Crystal  Symmetry  System  Method  Remark  Result
alpha-quartz SiO2  P3221  As on Si's site next to F on O's site, charge -1, spin 1/2, about C1 symmetry, nucleus: O with 1 Si at 1.58 Å and 1 As at 1.90 Å, part of the defect, 1.9 Å from the atom with the most spin  r2SCAN on HSE06 geometries  this charge is never the stable one  e²qQ/h for ¹⁷O -3.63 MHz; spin-up minus spin-down electron count in the atom's Voronoi cell 0.079 electrons
clean RuAl(110)  -  O atom (bonded to S) of intact adsorbed SO2, coverage 1.00 × 10¹⁴ cm⁻²  PBEsol ΔSCF on r2SCAN+rVV10 geometries  its lab check passed, but had no case like this  Fermi-referenced O 1s XPS binding energy calibrated to a single measured peak 530.05 eV
low-density a-InGaZnO4 (ρ = 5.53 g/cm³)  -  O atom (bonded to 2 In and 1 Zn; 3.48 Å from the defect) at interstitial H (charge -1; as a hydroxyl; nearest metals Zn at 2.4 Å, In at 2.5 Å, In at 2.5 Å, In at 2.6 Å and Ga at 2.9 Å)  HSE06 on r2SCAN geometries  such values missed their lab check; a learned potential made the glass; it may ionize in a larger cell; metals trap two of the electrons, and in HSE06 such forms are almost never as stable as charge +1  ¹⁷O NMR quadrupolar coupling parameter C_Q 5.42 MHz
isolated V⁰–Br⁰ atom pair  -  energies in the center-of-mass system, collision at zero impact parameter, lowest state found  scalar-relativistic CCSD(T)  not checked against measurements; less sure, as one determinant describes the pair poorly  internuclear separation at closest approach for E = 1 eV 1.770 Å; internuclear separation at closest approach for E = 3 eV 1.693 Å; internuclear separation at closest approach for E = 10 eV 1.527 Å